Q: What does PBE+D3(BJ) give for TiBr2 (P-3m1)?
A: The net magnetization is 0.1 μB per atom.

Task: estimate the vdW-DF result for IrCo₂Ni (P2₁/m, monoclinic).
Answer: net magnetization 1.0 μB per atom